Calculated properties

Si on Ga's site with added H near the interface of pseudomorphic Al0.25Ga0.75N on GaN(0001), 4.2 Å into the Al0.25Ga0.75N from interface 1, the Ga face, (0001), of GaN against Al0.25Ga0.75N; DFT-r2SCAN (remark: one site in one model; the passivant doesn't stay bonded at the defect; its depth differs with its charge; the same calculation in HSE06 missed its lab check); transition level above valence band of GaN (+2/0): 1.84 eV
nitrogen vacancy with an added hydrogen atom near the interface of SiO2 deposited on the polar faces of GaN, 1.3 Å from the SiO2/Ga-face GaN(0001) interface (interface 1), on the GaN side; DFT-r2SCAN (remark: one site in one model; includes a wider rearrangement of the stack; its depth differs with its charge; the same calculation in HSE06 missed its lab check); transition level above valence band of GaN (+2/0): 1.38 eV
an N dangling bond (backed by two Si) with added F near the interface of Si3N4 on the polar faces of GaN, 2.5 Å into the amorphous Si3N4 from interface 2, the N face, (000-1), of GaN against Si3N4; DFT-r2SCAN (remark: one site in one model; a lower structure may be missing; the passivant doesn't stay bonded at the defect; the defect moves or rebonds away from this site; the same calculation in HSE06 missed its lab check); transition level above valence band of GaN (+1/0): 1.76 eV
interstitial H near the interface of pseudomorphic Al0.5Ga0.5N on GaN(0001), 2.6 Å into the Al0.5Ga0.5N from interface 2, the N face, (000-1), of GaN against Al0.5Ga0.5N, bonded to 1 Ga + 1 N at charge +1, bonded to 1 Al + 2 Ga at charge -1; HISS (remark: one site in one model; the same calculation in HSE06 missed its lab check); transition level above valence band of GaN (+1/-1): 3.14 eV